| Formula | Space group | Case | Theory | Remark | Result |
|---|---|---|---|---|---|
| gaseous GaH3(NHMe2) | - | name: (dimethylamine)trihydridogallium | binary-encounter-Bethe (BEB) theory on Hartree-Fock orbitals with an ωB97M-V threshold | not checked against measurements | 10 eV total electron ionisation (EI) cross-section 0.0495 Å²; 12 eV total electron ionisation (EI) cross-section 0.760 Å²; 15 eV total electron ionisation (EI) cross-section 1.95 Å²; 20 eV total electron ionisation (EI) cross-section 4.49 Å²; 30 eV total electron ionisation (EI) cross-section 8.28 Å²; 50 eV total electron ionisation (EI) cross-section 11.4 Å² |
| 3C-SiC (space group F-43m) doped with 1.8×10²¹ cm⁻³ Te occupying 3.7% of the Si sites | - | periodic array of neutral dopants, at the undoped r2SCAN lattice, site symmetry -43m, no spin-orbit coupling | r2SCAN meta-GGA | not checked against measurements; another form is close in energy, and other methods may prefer it; the Fermi level is uncertain | Fermi energy measured from the bottom of the conduction band 1.019 eV |
| Cu2O(100) with 5.6 bridging OH per nm² (a model of copper's native oxide) versus methylated amorphous SiO2 (a model of SiOCH), with 2.8 Si-CH3 and 1.4 OH per nm² | - | initial uptake of bis(ethylcyclopentadienyl)ruthenium after the inhibitor butylphosphonic acid (100 Pa; a layer with a one-molecule gap in each cell wherever it stays, which leaves SiOCH with none), precursor at 10 Pa | transition-state theory on rev-vdW-DF2//r²SCAN+rVV10 (no better than guessing on published processes) | this method missed its lab check on sticking probabilities; first steps on ideal surfaces, not a film's selectivity; one patch of a glass that a learned potential made; the slab may have a lower form; this approach missed its lab check on selectivity; uptake on SiOCH may be too high; uptake on oxidised Cu is rough | log10 of the uptake rate ratio, surface-oxidized Cu versus SiOCH, 250 °C -14.3; log10 of the uptake rate ratio, surface-oxidized Cu versus SiOCH, 350 °C -12.5 |
| gaseous Sc(NH2) | - | name: amidoscandium | CCSD(T)//ωB97X-D3(BJ) | not checked against measurements; spin-contaminated | adiabatic ionization energy 6.49 eV; EA (vertical) 0.21 eV; EA_ad 0.36 eV |
| P2/Al₃Sc(111) with mixed Al/Sc termination | - | - | rev-vdW-DF2 | this method missed its lab check | formation energy relative to PH₃(g) and H₂(g) -1.99 eV |
| low-density amorphous InGaZnO₄ (5.24 g/cm³) | - | In atom (neighbours O at 2.11, 2.16, 2.19 and 2.29 Å; H at 1.77 Å; nearest metal Zn at 3.12 Å; 1.77 Å from the defect) at interstitial H (charge -1; as H on metal; nearest metals In at 1.8 Å, In at 2.9 Å, Zn at 3.3 Å, In at 3.4 Å and Zn at 3.5 Å) | LAK on r²SCAN geometries | such values missed their lab check, which had only other elements; a learned potential made the glass; usually not the lowest form at this charge | ¹¹⁵In quadrupolar coupling constant C_Q -314 MHz; quadrupole asymmetry parameter η 0.75 |
| Ni | Fm3̄m, cubic | in shear on (110) along [1-10], other stresses relaxed | DFT (PBEsol) | - | net magnetisation per cell of 1 atoms at 17.5% shear deformation 0.61 μB; net magnetisation per cell of 1 atoms at 19.2% shear deformation 0.60 μB; net magnetisation per cell of 1 atoms at 21% shear deformation 0.59 μB |
| the aqueous equilibrium [SiO(OH)3]⁻ + C2H6O2 ⇌ [SiO(C2H5O2)(OH)2]⁻ + H2O | - | ligand, in any protonation state: ethylene glycol | PBE0-D3(BJ)/SMD//B3LYP-D4 with 12 explicit outer waters | not checked against measurements, and ωB97M-V/SMD's mean absolute error on binding constants is 1.8 log units | log K_eq at 25 °C 0.4 |